Simulation summary

Task: estimate the r²SCAN-D4//ωB97X-D3(BJ) result for the reaction AlHFCl(g) + e⁻ → AlHCl⁺(g) + F⁻(g) + e⁻ (remark: not checked against measurements).
Answer: thermochemical threshold at 0 K 10.88 eV

Q: What does ωB97M-V//ωB97X-D3(BJ) give for the gas-phase dissociative electron attachment e⁻ + Rh(allyl)3 → Rh(allyl)2 + allyl⁻ (remark: not checked against measurements)?
A: The thermochemical threshold at 0 K is 1.55 eV.

Task: estimate the B2GP-PLYP-D3(BJ)//ωB97X-D3(BJ) result for the gas-phase dissociative electron attachment e⁻ + GaCl2(NC4H8) → GaCl(NC4H8) + Cl⁻ (ligand: pyrrolidino) (remark: not checked against measurements).
Answer: thermochemical threshold at 0 K 0.83 eV

Task: estimate the PBE0-D3(BJ)//ωB97X-D3(BJ) result for the gas-phase dissociative ionization e⁻ + AlCl2(NHtBu) → AlCl2⁺ + NHtBu + 2 e⁻ (remark: not checked against measurements).
Answer: thermochemical threshold at 0 K 12.02 eV

Task: estimate the ωB97M-V//ωB97X-D3(BJ) result for the dissociative (e,2e) reaction of gas-phase ZrOCl2 leading to neutral ZrOCl and the Cl⁺ ion (remark: not checked against measurements).
Answer: thermochemical threshold at 0 K 18.11 eV

Task: estimate the PBE0-D3(BJ)//ωB97X-D3(BJ) result for the gas-phase dissociative ionization e⁻ + RhCp(NCMe) → Rh(NCMe)⁺ (rearranged) + Cp + 2 e⁻ (NCMe: acetonitrile) (remark: not checked against measurements).
Answer: thermochemical threshold at 0 K 9.25 eV

Task: estimate the B2GP-PLYP-D3(BJ)//ωB97X-D3(BJ) result for the reaction SbO2(g) + e⁻ → SbO⁺(g) + O⁻(g) + e⁻ (remark: not checked against measurements).
Answer: thermochemical threshold at 0 K 9.48 eV

Q: What does ωB97M-V//ωB97X-D3(BJ) give for the capture of a free electron by vapor-phase YCl3(CO) with dissociation to YCl3⁻ + CO (remark: not checked against measurements)?
A: The thermochemical threshold at 0 K is -0.87 eV.

Q: What does B2GP-PLYP-D3(BJ)//ωB97X-D3(BJ) give for the gas-phase ion-pair formation e⁻ + Ge(tBu)Cl3 → GeCl3⁻ + tBu⁺ + e⁻ (remark: not checked against measurements)?
A: The thermochemical threshold at 0 K is 6.10 eV.

Task: estimate the r²SCAN-D4//ωB97X-D3(BJ) result for the gas-phase dissociative electron attachment e⁻ + iPr → CH3CH⁻ + CH3 (parent molecule: isopropyl radical) (remark: not checked against measurements).
Answer: thermochemical threshold at 0 K 3.72 eV

Task: estimate the B2GP-PLYP-D3(BJ)//ωB97X-D3(BJ) result for the gas-phase dissociative ionization e⁻ + SiHFClBr → SiFClBr + H⁺ + 2 e⁻ (remark: not checked against measurements).
Answer: thermochemical threshold at 0 K 17.43 eV

Q: What does r²SCAN-D4//ωB97X-D3(BJ) give for the gas-phase ion-pair formation e⁻ + Ti(C5Me5)(OMe)3 → Ti(C5Me5)(OMe)2⁺ + OCH3⁻ + e⁻ (remark: not checked against measurements)?
A: The thermochemical threshold at 0 K is 8.05 eV.

Task: estimate the r²SCAN-D4//ωB97X-D3(BJ) result for dissociative electron capture by gaseous MgF(NH2) to give Mg(NH2) + F⁻ (remark: not checked against measurements).
Answer: thermochemical threshold at 0 K 2.67 eV

Task: estimate the B2GP-PLYP-D3(BJ)//ωB97X-D3(BJ) result for the gas-phase dissociative ionization e⁻ + SnMe3(vinyl) → SnMe2(vinyl)⁺ + CH3 + 2 e⁻ (remark: not checked against measurements).
Answer: thermochemical threshold at 0 K 9.13 eV

Task: estimate the B2GP-PLYP-D3(BJ)//ωB97X-D3(BJ) result for the gas-phase ion-pair formation e⁻ + Si(CH2SiMe3)(OMe)3 → Si(OMe)3⁻ + CH2SiMe3⁺ (rearranged) + e⁻ (remark: not checked against measurements).
Answer: thermochemical threshold at 0 K 9.32 eV

Task: estimate the CCSD(T)//ωB97X-D3(BJ) result for the gas-phase ion-pair formation e⁻ + CF3CH2I → CH2ICF2⁺ + F⁻ + e⁻ (parent molecule: 1,1,1-trifluoro-2-iodoethane) (remark: not checked against measurements).
Answer: thermochemical threshold at 0 K 9.63 eV